CaPtP (P213) / hybrid DFT (HSE06) / density of states within about 0.4 eV of the Fermi energy: 0.256 states/eV per atom
Hf2ZrNbS8 (P3m1) / r2SCAN+D3(BJ) / density of states within about 0.4 eV of the Fermi energy: 0.216 states/eV per atom
Pd3Se4 (I41/amd), Te substituting for Se, 1 in 16 / DFT (r2SCAN) / density of states within about 0.4 eV of the Fermi energy: 0.497 states/eV per atom
Mg4Ag3Ge (R-3m) / DFT (r2SCAN) / density of states within about 0.4 eV of the Fermi energy: 0.262 states/eV per atom
cubic palladium diselenide, vanadium atom occupying a Pd lattice site, substitution level 1/8 / HSE12 / density of states within about 0.4 eV of the Fermi energy: 0.418 states/eV per atom
Ti8CN3 (P-4m2) / DFT (LDA) / density of states within about 0.4 eV of the Fermi energy: 0.558 states/eV per atom
YZr2Ga9 (P4/mmm), neutral Zr vacancy, 24-atom cell / DFT (r2SCAN) (remark: doubtful) / density of states within about 0.4 eV of the Fermi energy: 0.351 states/eV per atom
gamma′-TiCo3, Zr_Ti, substitution level 1/8 / DFT (PBEsol) (remark: doubtful: the cells may be in different spin or electronic states, so their differences needn't come from the stated change) / density of states within about 0.4 eV of the Fermi energy: 1.263 states/eV per atom / spin polarization near the Fermi level: -40.77 % / total spin moment per cell: 18.65 μB / maximum site-projected spin moment: 0.964 μB
TaNb5As3P3 (Imm2) / HSEsol / density of states within about 0.4 eV of the Fermi energy: 0.159 states/eV per atom
CaNi5Al7 (C2) / DFT (LDA) / density of states within about 0.4 eV of the Fermi energy: 0.483 states/eV per atom
alpha-ditantalum carbide / AM05 / density of states within about 0.4 eV of the Fermi energy: 0.288 states/eV per atom
In8Al8S15I (Cm) / DFT (PBEsol) / density of states within about 0.4 eV of the Fermi energy: 0.056 states/eV per atom
Ba3Zn4Si4 (C2/m), Cd substituting for Zn (4-fold site), 1 in 12 / HSE12s / density of states within about 0.4 eV of the Fermi energy: 0.244 states/eV per atom
La2Pd3ZnSn4 (C222), Pt substituting for Pd (5-fold site), 1 in 9 / HSE03 / density of states within about 0.4 eV of the Fermi energy: 0.360 states/eV per atom
PtSbTe (P2_13), Sn_Pt, substitution level 1/8 / DFT (r2SCAN) / density of states within about 0.4 eV of the Fermi energy: 0.408 states/eV per atom
W3MoCu2Al10 (P4/mmm), Zn substituting for Al (next to 6 Al, 2 Cu, 1 Mo and 3 W), 1 in 20 / DFT (PBEsol) / density of states within about 0.4 eV of the Fermi energy: 0.201 states/eV per atom
TiRu3Al2 (P4/mmm), Ti_Al (q = 0), simulation box of 24 atoms / DFT (PBEsol) / density of states within about 0.4 eV of the Fermi energy: 0.587 states/eV per atom
YRh6Si4 (P-6m2) / r2SCAN+SOC / density of states within about 0.4 eV of the Fermi energy: 0.354 states/eV per atom
BaPdP (P2_13) / vdW-DF-C09 / density of states within about 0.4 eV of the Fermi energy: 0.431 states/eV per atom
Ca2RhIn3 (P6_3/mmc), In_i (q = 0), simulation box of 36 atoms / r2SCAN+SOC / density of states within about 0.4 eV of the Fermi energy: 0.407 states/eV per atom
CrMnFeNi5 (Immm) / SOGGA (remark: doubtful) / density of states within about 0.4 eV of the Fermi energy: 0.896 states/eV per atom / spin polarization near the Fermi level: -26.52 % / maximum site-projected spin moment: 2.860 μB
AgGePS (R3m) / SCAN+rVV10 / density of states within about 0.4 eV of the Fermi energy: 0.087 states/eV per atom
TiAl2 (I41/amd), Cr substituting for Al (next to 8 Al and 4 Ti), 1 in 16 / DFT (PBEsol) / density of states within about 0.4 eV of the Fermi energy: 0.543 states/eV per atom
ScMnFe4 (F-43m) / DFT (LDA) / density of states within about 0.4 eV of the Fermi energy: 1.242 states/eV per atom / spin polarization near the Fermi level: 14.59 % / maximum site-projected spin moment: 3.293 μB